Calculated properties

According to r²SCAN, Ga2ZnZr2 (space group No. 43) has a field gradient Vzz (Zr) of -2.18 ×10²¹ V/m², a field gradient's asymmetry (Zr) of 0.16, a quadrupole coupling size (Zr) of 9.29 MHz, a highest NQR line (Zr) of 2.77 MHz, a field gradient Vzz (Zn) of 1.97 ×10²¹ V/m² and a field gradient's asymmetry (Zn) of 0.58. According to r²SCAN, CaMg3Au (space group P21/m) has a field gradient Vzz (Ca) of -1.82 ×10²¹ V/m², a field gradient's asymmetry (Ca) of 0.82, a quadrupole coupling size (Ca) of 1.80 MHz and a highest NQR line (Ca) of 0.358 MHz. According to r²SCAN, Ac2BiIrO8 (space group No. 2) has a field gradient Vzz (Bi) of 48.6 ×10²¹ V/m², a field gradient's asymmetry (Bi) of 0.65, a quadrupole coupling size (Bi) of 496 MHz, a highest NQR line (Bi) of 79.7 MHz, a field gradient Vzz (Ac) of 19.2 ×10²¹ V/m² and a field gradient's asymmetry (Ac) of 0.59. At the r2SCAN+rVV10 level, TlAgGeSe3 (space group P21/m) shows a field gradient Vzz (Tl) of -4.45 ×10²¹ V/m², a field gradient's asymmetry (Tl) of 0.64, a field gradient Vzz (Ag) of 5.57 ×10²¹ V/m², a field gradient's asymmetry (Ag) of 0.45, a field gradient Vzz (Ge) of -5.28 ×10²¹ V/m² and a field gradient's asymmetry (Ge) of 0.82. According to r2SCAN+rVV10, ClF8Rh (space group No. 2) has a field gradient Vzz (Cl) of -75.4 ×10²¹ V/m², a field gradient's asymmetry (Cl) of 0.20, a quadrupole coupling size (Cl) of 149 MHz and a highest NQR line (Cl) of 75.0 MHz. According to r²SCAN, NbRu4Zr5 (space group No. 123) has a field gradient Vzz (Nb) of 5.19 ×10²¹ V/m², a field gradient's asymmetry (Nb) of 0.00, a quadrupole coupling size (Nb) of 40.2 MHz and a highest NQR line (Nb) of 6.69 MHz. According to r2SCAN+rVV10, FrKTe2 (space group No. 189) has a field gradient Vzz (Fr) of -2.75 ×10²¹ V/m², a field gradient's asymmetry (Fr) of 0.08, a field gradient Vzz (K) of -0.171 ×10²¹ V/m², a field gradient's asymmetry (K) of 0.29, a quadrupole coupling size (K) of 0.249 MHz and a highest NQR line (K) of 0.126 MHz. According to r²SCAN, perovskite CaO3Rh has a field gradient Vzz (Ca) of -2.40 ×10²¹ V/m², a field gradient's asymmetry (Ca) of 0.01, a quadrupole coupling size (Ca) of 2.36 MHz, a highest NQR line (Ca) of 0.507 MHz, a field gradient Vzz (Rh) of 7.24 ×10²¹ V/m² and a field gradient's asymmetry (Rh) of 0.51.